Computed values

Task: estimate the PBEsol on r2SCAN geometries result for dissolved Zr in TiB2 (P6/mmm) (rich limits set by the pure elements or spontaneous vacancies, ignoring other compounds) (remark: the same calculation in r2SCAN missed its lab check; may not be converged with the cell's size; this route is in doubt).
Answer: equilibrium activation energy for diffusion by the Ti vacancy mechanism, relative to its most stable site (Ti-rich limit) 12.05 eV and activation energy for Ti-vacancy-mediated diffusion at equilibrium under B-rich conditions, referenced to the most stable site 8.66 eV

Q: What does optB86b-vdW on r2SCAN geometries give for Be impurity in cubic RuTi (Pm3̄m) (chemical-potential range limited by precipitation of the pure elements or by vacancies forming spontaneously, without other compounds as competing phases) (remark: the same calculation in r2SCAN missed its lab check; may not be converged with the cell's size; this route is in doubt)?
A: The activation energy for Ti-vacancy-mediated diffusion at equilibrium under Ru-rich conditions, referenced to the most stable site is 4.97 eV and the equilibrium activation energy for diffusion by the Ti vacancy mechanism, relative to its most stable site (Ti-rich limit) is 7.39 eV.